Calculated properties

We ran DD-RSH-CAM on a titanium atom occupying a zinc lattice site in zinc-blende ZnSe (#216) (remark: a charge may not be stable; this method missed its lab check) and found that its max. stable charge state q is 2 e.
When Sc on Ta's site in B-Ta2O5 (C2/c) is calculated with HSE06 (remark: a further charge may be stable), the max. stable charge state q is 0.00 e and the lowest stable charge state q is -2 e.
When a magnesium atom occupying a cadmium lattice site in zinc-blende CdS (#216) is calculated with DD-RSH-CAM (remark: a charge may not be stable; a further charge may be stable), the max. stable charge state q is 2 e and the lowest stable charge state q is 0.00 e.
We ran r²SCAN+rVV10 with HSE06 band edges on a tin atom occupying an arsenic lattice site in ZB InAs (remark: a lower state may be missing; this method missed its lab check) and found that its max. stable charge state q is 1 e.